Computed values

formula; system; theory; remark; result
heavily germanium-doped BAs (F-43m, 1.1×10²¹ dopant atoms/cm³ on 3.12% of the boron sites); neutral dopants on a regular lattice, r2SCAN cell of the dopant-free crystal, SOC off; HSE06 on r2SCAN geometries; not checked against measurements; "band velocity at the Fermi surface normalized to the undoped band's (corrected for the dopant array's band folding) 1.02; unfolded spectral weight at the Fermi level 83 %; projection of the band onto Ge atoms at the Fermi surface 8.4 %; projected weight of the undoped band on the atom to be replaced, at the Fermi surface 1.4 %"
antimony-doped rutile GeO2 (P42/mnm), 4.17% Ge-site substitution, 1.5×10²¹ cm⁻³; neutral dopants on a regular lattice, r2SCAN cell of the dopant-free crystal, SOC off; HSE06 on r2SCAN geometries; not checked against measurements; "band velocity at the Fermi surface normalized to the undoped band's (corrected for the dopant array's band folding) 1.06; unfolded spectral weight at the Fermi level 90 %; projection of the band onto Sb atoms at the Fermi surface 9.6 %; projected weight of the undoped band on the atom to be replaced, at the Fermi surface 2.4 %"
InSb:Te (F-43m, N_Te = 9.0×10²⁰ cm⁻³, 6.25% of Sb sites); non-SOC calculation, ordered array of charge-neutral dopants, undoped r2SCAN+rVV10 cell parameters; HSE06 on r2SCAN geometries; not checked against measurements; "band velocity at the Fermi surface normalized to the undoped band's (corrected for the dopant array's band folding) 0.98; unfolded spectral weight at the Fermi level 95 %; projection of the band onto Te atoms at the Fermi surface 4.1 %; projected weight of the undoped band on the atom to be replaced, at the Fermi surface 3.0 %"
heavily selenium-doped BP (F-43m, 1.3×10²¹ dopant atoms/cm³ on 3.12% of the phosphorus sites); neutral dopants on a regular lattice, r2SCAN cell of the dopant-free crystal, SOC off; DFT-r2SCAN; not checked against measurements; "band velocity at the Fermi surface normalized to the undoped band's (corrected for the dopant array's band folding) 0.96; unfolded spectral weight at the Fermi level 88 %; projection of the band onto Se atoms at the Fermi surface 4.7 %; projected weight of the undoped band on the atom to be replaced, at the Fermi surface 1.9 %"
cubic BN (F-43m) containing 2.7×10²¹ cm⁻³ substitutional Se on N sites (3.12% site fraction); neutral dopants on a regular lattice, r2SCAN cell of the dopant-free crystal, SOC off; LAK on r2SCAN geometries; not checked against measurements; "band velocity at the Fermi surface normalized to the undoped band's (corrected for the dopant array's band folding) 0.98; unfolded spectral weight at the Fermi level 83 %; projection of the band onto Se atoms at the Fermi surface 6.7 %; projected weight of the undoped band on the atom to be replaced, at the Fermi surface 1.2 %"
GaP:Sn (F-43m, N_Sn = 7.7×10²⁰ cm⁻³, 3.12% of Ga sites); neutral dopants on a regular lattice, r2SCAN cell of the dopant-free crystal, SOC off; LAK on r2SCAN geometries; not checked against measurements; "band velocity at the Fermi surface normalized to the undoped band's (corrected for the dopant array's band folding) 0.95; unfolded spectral weight at the Fermi level 85 %; projection of the band onto Sn atoms at the Fermi surface 9.4 %; projected weight of the undoped band on the atom to be replaced, at the Fermi surface 1.9 %"
GaAs:Hg (F-43m, N_Hg = 6.9×10²⁰ cm⁻³, 3.12% of Ga sites); neutral dopants on a regular lattice, r2SCAN cell of the dopant-free crystal, SOC off; LAK on r2SCAN geometries; not checked against measurements; "band velocity at the Fermi surface normalized to the undoped band's (corrected for the dopant array's band folding) 0.98; unfolded spectral weight at the Fermi level 74 %; projection of the band onto Hg atoms at the Fermi surface 7.1 %; projected weight of the undoped band on the atom to be replaced, at the Fermi surface 0.9 %"
InSb:C (F-43m, N_C = 2.3×10²⁰ cm⁻³, 1.56% of Sb sites); non-SOC calculation, ordered array of charge-neutral dopants, undoped r2SCAN+rVV10 cell parameters; TASK on r2SCAN geometries; not checked against measurements; "band velocity at the Fermi surface normalized to the undoped band's (corrected for the dopant array's band folding) 0.98; unfolded spectral weight at the Fermi level 98 %; projection of the band onto C atoms at the Fermi surface 0.5 %; projected weight of the undoped band on the atom to be replaced, at the Fermi surface 1.3 %"
InSb (F-43m) with Be on 1.56% of the In sites (2.3×10²⁰ cm⁻³); periodic array of neutral dopants, at the undoped r2SCAN+rVV10 lattice, no spin-orbit coupling; TASK on r2SCAN geometries; not checked against measurements; "band velocity at the Fermi surface normalized to the undoped band's (corrected for the dopant array's band folding) 0.99; unfolded spectral weight at the Fermi level 99 %; projection of the band onto Be atoms at the Fermi surface 0.2 %; projected weight of the undoped band on the atom to be replaced, at the Fermi surface 0.3 %"
2H-MoS2:C (P63/mmc, [C] = 7.7×10²⁰ cm⁻³, 2.08% of S sites); bulk layered compound, periodic impurities in the neutral charge state, lattice vectors from r2SCAN+rVV10 before doping, SOC off; LAK on r2SCAN+rVV10 geometries; not checked against measurements; "unfolded valence-band group velocity relative to the undoped host at the one-hole-per-dopant Fermi level 0.76; retained spectral weight of the unfolded valence band at the energy corresponding to one hole per dopant 81 %; share of the band on C in the valence band at the level that one hole per dopant would reach 1.8 %; original-atom share of the valence band before doping at the one-hole-per-dopant level 0.6 %"
P4̅m2 InAlP2 with S at 1.4×10²¹ cm⁻³ on 6.25% of P sites; ordered alloy, periodic dopants in charge state q = 0, undoped lattice parameters from r2SCAN, w/o SOC; TASK on r2SCAN geometries; not checked against measurements; "band velocity at the Fermi surface normalized to the undoped band's (corrected for the dopant array's band folding) 0.98; unfolded spectral weight at the Fermi level 91 %; projection of the band onto S atoms at the Fermi surface 4.4 %; projected weight of the undoped band on the atom to be replaced, at the Fermi surface 2.4 %"